First-principles data

* clean (010) surface of β-Ga₂O₃, surface Ga atom (bonded to 5 O; 1.7 Å below the adsorbate-free surface's top heavy atom) beside intact adsorbed HfCl4, adsorption density 0.73 nm⁻²: HSE06 ΔSCF on r2SCAN+rVV10 geometries (remark: its lab check passed, but had no case like this; the surface is metastable, as it has a lower form; its calibration, in a metal, may not carry over; at best metastable, as a reacted form is lower; a bond of the surface opens) Ga 2p3/2 binding energy (referenced to the vacuum level of the adsorbate-free surface, calibrated to one measured line) 1123.63 eV